{"formula": "CrNi₅Cu₂", "sg": "I4/mmm, #139", "xc": "MACE-MPA-0 (machine-learned potential)", "mean atomic volume [A^3/atom]": 11.3}